First-principles data

α-Ti (space group P63/mmc), +3% uniaxial strain along [11-20] by r2SCAN => N(E) within ~0.2 eV of E<sub>F</sub> 0.933 states/eV per atom, ⟨v<sub>F</sub>⟩ 3.139 10⁵ m/s
AuBiSe<sub>2</sub> (space group P3m1, trigonal) by PBE+D3(BJ) => lattice parameter a 4.333 angstrom, unit cell dimension c 7.077 angstrom, density 8.138 g/cm3, ⟨d<sub>NN</sub>⟩ 2.714 angstrom
Co<sub>6</sub>Nb<sub>2</sub>TiV<sub>3</sub> (space group P6<sub>3</sub>mc, hexagonal) by PBE => calculated k-mesh bandgap (can be wider than the actual bandgap, values under 0.1 eV given as 0) 0.00 eV
NbSSe<sub>3</sub>W (space group P3m1, trigonal), -3% (0001) biaxial strain, out-of-plane dimension fixed by PBE+D3(BJ) => ⟨d<sub>NN</sub>⟩ 2.503 angstrom, minimum first-shell coordination distance d<sub>min</sub> of Nb 2.555 angstrom, longest Nb–neighbour distance in the first coordination sphere 2.558 angstrom